First-principles data

Crystal; Space group; Functional; Bulk modulus B [GPa]; measured
Ba2TaVO6 (barium tantalum vanadium oxide); I4/mmm; r2SCAN+U; 168; -
CsCl-type GdCd; Pm-3m; DFT-r2SCAN; 57; -
LaNiCu; Pmma; DFT-r2SCAN; 80; -
LaFe3Al2; P6/mmm; DFT-r2SCAN; 95; -
ilmenite-type CdSnO3; -; DFT-r2SCAN; 152; CdSnO3 (phase not stated): bulk modulus 185 GPa
orthorhombic perovskite NaMgF3; -; DFT-r2SCAN; 78; bulk modulus 75.7 GPa (perovskite, 298 K, adiabatic, Voigt-Reuss-Hill average)
CaZn2F6; P-31m; DFT-r2SCAN; 84; -
CaRhIrAl2 intermetallic; P4/nmm; DFT-r2SCAN; 121; -
Ba6Ge2NF; P21/c; r2SCAN+rVV10; 35; -
Ca3Pt2Au; Cmmm; DFT-r2SCAN; 70; -
ErOsB2 (erbium osmium boride); Pnma; DFT-r2SCAN; 224; -
LuNi4Cd intermetallic; F-43m; DFT-r2SCAN; 155; -
Sr16Mn8O29 (strontium manganese oxide); P1; r2SCAN+U; 114; -
ordered Sr0.5Ca0.5O2; C2/m; DFT-r2SCAN; 79; -
Ca8Bi3Sb3 (calcium bismuth antimonide); C2; r2SCAN+rVV10; 41; -
SrY2Pd3 intermetallic; P4/mmm; DFT-r2SCAN; 70; -
LaPdIn4 intermetallic; Cmcm; DFT-r2SCAN; 71; -
SrZrO2S; P4mm; DFT-r2SCAN; 95; -
PdSnSe2 (palladium tin selenide); Pmn21; DFT-r2SCAN; 77; -
HfCoZn3 intermetallic; P21/m; DFT-r2SCAN; 121; -
Ca3Rh4Al12 intermetallic; P63/mmc; DFT-r2SCAN; 114; -
Li8ThSe6 (lithium thorium selenide); R-3; DFT-r2SCAN; 37; -
CrMn2B6; Immm; DFT-r2SCAN; 329; -
K2NiWO2(PO4)2; P41212; r2SCAN+U; 81; -
Co3RhIr12 intermetallic; P4/mmm; DFT-r2SCAN; 327; -
Ag3Te2; P-421m; r2SCAN+rVV10; 50; -
Mg2P2Se6; R-3; r2SCAN+rVV10; 28; -
CuNi4InSe8 (copper nickel indium selenide); F-43m; DFT-r2SCAN; 81; -
ZrBi2 intermetallic; Pnnm; r2SCAN+rVV10; 78; -
TiMn3Co4 intermetallic; Im-3m; DFT-r2SCAN; 187; -
VCrB3 (vanadium chromium boride); Cmcm; DFT-r2SCAN; 260; -
NiAu6Zn intermetallic; P4/mmm; DFT-r2SCAN; 155; -